- HfSe2S in P21/m, temperature: 300: Boltzmann equation in PET-MAD, on a structure that the potential relaxed and DFT didn't Tr(κ_L)/3 at 300 K (BTE, ML interatomic potential) 2.56 W/m-K, largest principal value of the lattice thermal conductivity tensor at 300 K (machine learning interatomic potential, phonon BTE) 4.44 W/m-K, min. principal κ_L (300 K, BTE, MLIP) 0.29 W/m-K, ratio of κ_L along the most conductive direction to that along the least conductive at 300 K (Boltzmann transport, ML interatomic potential) 15.29, mean lattice contribution to the thermal conductivity at 300 K with all elements monoisotopic (Boltzmann equation, machine-learnt potential) 2.58 W/m-K, avg. phonon linewidth/frequency (300 K, BTE, ML potential) 4.95 %